DFT results

## cubic perovskite BaSiO3 (No. 221)
optPBE-vdW results
theoretical lowest direct bandgap: 1.307 eV

## α′-Ag3In (No. 221), strained +3.6% in shear between [110] and [001]
r2SCAN meta-GGA results
remark: without LO-TO splitting
highest phonon wavenumber at q = 0 (without LO–TO splitting): 151 cm⁻¹

## Cd2Cl3Br (Pmm2)
HSE06+D3(BJ) results
theoretical lowest direct bandgap: 3.934 eV
orientationally averaged effective hole mass (harmonic average): 0.819 m0
Hill-averaged shear modulus GH: 8.66 GPa
VRH Young's modulus: 23.17 GPa
Poisson's ratio from the Hill-averaged bulk and shear moduli: 0.338

## In4GaP3Sb2 (No. 160), under biaxial strain of -0.8% in the (11-20) plane
r2SCAN meta-GGA results
E_strain: 1.081 meV/atom
average in-plane normal stress (+ tensile, − compressive): -0.845 GPa